crystal, space group, theory, spectral position of the reflectivity minimum [nm], dip reflectance [%]
Sc4HfAg3, P4/mmm, r²SCAN, 480, 40
tetragonal Ag2GeTe4, "I-42m, No. 121", r²SCAN+rVV10, 550, 20
tetragonal WCo3Ni4, "I4/mmm, No. 139", r²SCAN, 500, 64
tetragonal Zr2NbGa, "P4/mmm, No. 123", r²SCAN, 550, 50
tetragonal Pt2MnGa, "P4/mmm, No. 123", r²SCAN, 550, 45
orthorhombic Mg5Pt2Bi2, "Cmce, No. 64", r²SCAN, 620, 63
orthorhombic Mg4GaSi3, "Pmm2, No. 25", r²SCAN, 730, 37
orthorhombic Ta3Nb13, "Amm2, No. 38", r²SCAN, 590, 50